Q: What does r²SCAN give for an O atom (bonded to 1 In and 3 Zn; 3.57 Å from the defect) at an O vacancy (charge +2; the missing O was bonded to 1 Ga and 3 Zn; nearest metals Ga at 2.1 Å, Zn at 2.2 Å, Zn at 2.3 Å, Zn at 2.7 Å and Zn at 3.2 Å) in amorphous indium gallium zinc oxide with an atomic ratio of In:Ga:Zn = 2:1:2 (remark: not checked against measurements; a learned potential made the glass; includes a lasting rearrangement of the glass; without the cell's charged background, about 0.2 eV higher per unit of positive charge; with the core hole its sign may differ)?
A: The initial-state O 1s core-level binding energy shift relative to the O average in the defect-free film is 0.25 eV and the initial-state O 1s core-level shift (CLS) from the same atom's binding energy in the pristine structure is 0.08 eV.

Task: estimate the r²SCAN result for an O atom (bonded to 4 Zn; 3.91 Å from the defect) at interstitial H (charge +1; as a hydroxyl; nearest metals Zn at 2.4 Å, In at 2.6 Å, Ga at 2.6 Å, In at 2.8 Å and In at 2.9 Å) in a-InGaZnO4 (cooling rate 270 K/ps) (remark: not checked against measurements; a learned potential made the glass; without the cell's charged background, about 0.2 eV higher per unit of positive charge; with the core hole its sign may differ).
Answer: initial-state O 1s core-level binding energy shift relative to the O average in the defect-free film 0.33 eV and initial-state O 1s core-level shift (CLS) from the same atom's binding energy in the pristine structure 0.04 eV

Q: What does r²SCAN give for an O atom (bonded to 2 In and 2 Zn; 2.48 Å from the defect) at an O vacancy holding two H (charge 0; as two H on metals; the missing O was bonded to 4 In; nearest metals In at 2.1 Å, In at 2.2 Å, In at 2.7 Å, In at 3.0 Å and In at 3.5 Å) in amorphous In-Zn-O with In:Zn = 2:1 (remark: not checked against measurements; a learned potential made the glass; the structure isn't a minimum in HSE06; with the core hole its sign may differ)?
A: The initial-state O 1s core-level binding energy shift relative to the O average in the defect-free film is 0.03 eV and the initial-state O 1s core-level shift (CLS) from the same atom's binding energy in the pristine structure is -0.30 eV.

Q: What does r²SCAN give for an O atom (neighbours Zn at 1.94 Å (which has 4 O), Ga at 2.06 Å (5 O), Zn at 2.12 Å (5 O), In at 2.30 Å (5 O); 3.25 Å from the defect) at an O vacancy (charge 0; the missing O was bonded to 3 In and 1 Zn; nearest metals In at 1.8 Å, Zn at 1.8 Å, In at 2.5 Å, In at 3.1 Å and Zn at 3.6 Å) in amorphous In-Ga-Zn oxide (In:Ga:Zn = 4:2:3) (remark: not checked against measurements; a learned potential made the glass; with the core hole its sign may differ)?
A: The initial-state O 1s core-level binding energy shift relative to the O average in the defect-free film is 0.05 eV and the initial-state O 1s core-level shift (CLS) from the same atom's binding energy in the pristine structure is 0.64 eV.

Q: What does r²SCAN give for an O atom (neighbours Ga at 1.90 Å (which has 5 O), In at 2.01 Å (5 O), In at 2.07 Å (6 O)) in amorphous In-Ga-Zn oxide (In:Ga:Zn = 4:1:1) (defect-free, quenched sample 3) (remark: not checked against measurements; a learned potential made the glass)?
A: The initial-state O 1s core-level binding energy shift relative to the O average in the defect-free film is 0.07 eV.

Q: What does r²SCAN give for an O atom (bonded to 3 Zn; 2.94 Å from the defect) at interstitial H (charge -1; as H on metal; nearest metals Zn at 1.6 Å, Ga at 2.4 Å, Zn at 2.8 Å, Zn at 2.9 Å and Zn at 3.0 Å) in amorphous indium gallium zinc oxide with an atomic ratio of In:Ga:Zn = 1:3:6 (remark: not checked against measurements; a learned potential made the glass; usually not the lowest form at this charge; without the cell's charged background, about 0.2 eV higher per unit of positive charge; with the core hole its sign may differ)?
A: The initial-state O 1s core-level binding energy shift relative to the O average in the defect-free film is -0.76 eV and the initial-state O 1s core-level shift (CLS) from the same atom's binding energy in the pristine structure is -0.07 eV.

Task: estimate the r²SCAN result for an O atom (bonded to 2 In and 2 Ga; 3.05 Å from the defect) at interstitial H (charge -1; as a hydroxyl; nearest metals Zn at 2.3 Å, Ga at 2.4 Å, Ga at 2.4 Å, In at 2.8 Å and In at 2.9 Å) in amorphous indium gallium zinc oxide with an atomic ratio of In:Ga:Zn = 2:2:1 (remark: not checked against measurements; a learned potential made the glass; it may ionize in a larger cell; metals trap two of the electrons, and in HSE06 such forms are almost never as stable as charge +1; without the cell's charged background, about 0.2 eV higher per unit of positive charge; with the core hole its sign may differ).
Answer: initial-state O 1s core-level binding energy shift relative to the O average in the defect-free film -0.03 eV and initial-state O 1s core-level shift (CLS) from the same atom's binding energy in the pristine structure -0.45 eV

Q: What does r²SCAN give for an O atom (bonded to 2 In and 2 Ga; 3.81 Å from the defect) at an O vacancy holding one H (charge +1; as H on metal; the missing O was bonded to 1 In and 2 Ga; nearest metals Ga at 1.7 Å, Ga at 1.9 Å, In at 2.2 Å, Ga at 3.4 Å and In at 3.4 Å) in amorphous In-Ga-Zn oxide (In:Ga:Zn = 1:4:1) (remark: not checked against measurements; a learned potential made the glass; without the cell's charged background, about 0.2 eV higher per unit of positive charge; with the core hole its sign may differ)?
A: The initial-state O 1s core-level binding energy shift relative to the O average in the defect-free film is 0.28 eV and the initial-state O 1s core-level shift (CLS) from the same atom's binding energy in the pristine structure is -0.07 eV.